Simulation summary

We ran r2SCAN on BaPdMoO6 in P312 (at 300 K) and found that its upper cut-off frequency enclosing 50% of the integrated spectral thermal conductivity κ(ω) for 100 nm grains is 61 cm^-1 and its upper cut-off frequency enclosing 90% of the integrated spectral thermal conductivity κ(ω) for 100 nm grains is 258 cm^-1.

We ran r2SCAN on antifluorite dilithium sulfide (at 300 kelvin) and found that its upper cut-off frequency enclosing 50% of the integrated spectral thermal conductivity κ(ω) for 100 nm grains is 160 cm^-1 and its upper cut-off frequency enclosing 90% of the integrated spectral thermal conductivity κ(ω) for 100 nm grains is 324 cm^-1.

We ran r2SCAN+U on K2Zn4Mn2Si4O15 in Imm2, no. 44 (at 300 kelvin) and found that its upper cut-off frequency enclosing 50% of the integrated spectral thermal conductivity κ(ω) for 100 nm grains is 60 cm^-1 and its upper cut-off frequency enclosing 90% of the integrated spectral thermal conductivity κ(ω) for 100 nm grains is 181 cm^-1.

We ran r2SCAN+rVV10 on Cs3LaY2S6 in C2/m, no. 12 (at 300 kelvin) and found that its upper cut-off frequency enclosing 50% of the integrated spectral thermal conductivity κ(ω) for 100 nm grains is 53 cm^-1 and its upper cut-off frequency enclosing 90% of the integrated spectral thermal conductivity κ(ω) for 100 nm grains is 138 cm^-1.

We ran r2SCAN on Hf2TiNi2Pd2As4 in Pm, no. 6 (at 600 kelvin) and found that its upper cut-off frequency enclosing 50% of the integrated spectral thermal conductivity κ(ω) for 100 nm grains is 53 cm^-1 and its upper cut-off frequency enclosing 90% of the integrated spectral thermal conductivity κ(ω) for 100 nm grains is 96 cm^-1.

When calcium pyroniobate in C2/m, no. 12 (at 600 kelvin) is calculated with r2SCAN, the upper cut-off frequency enclosing 50% of the integrated spectral thermal conductivity κ(ω) for 100 nm grains is 68 cm^-1 and the upper cut-off frequency enclosing 90% of the integrated spectral thermal conductivity κ(ω) for 100 nm grains is 337 cm^-1.

We ran r2SCAN on BaZn2As2 in P-3m1, no. 164 (at 300 kelvin) and found that its upper cut-off frequency enclosing 50% of the integrated spectral thermal conductivity κ(ω) for 100 nm grains is 56 cm^-1 and its upper cut-off frequency enclosing 90% of the integrated spectral thermal conductivity κ(ω) for 100 nm grains is 110 cm^-1.

When monoclinic germanium monoarsenide (at 300 kelvin) is calculated with r2SCAN+rVV10, the upper cut-off frequency enclosing 50% of the integrated spectral thermal conductivity κ(ω) for 100 nm grains is 67 cm^-1 and the upper cut-off frequency enclosing 90% of the integrated spectral thermal conductivity κ(ω) for 100 nm grains is 117 cm^-1.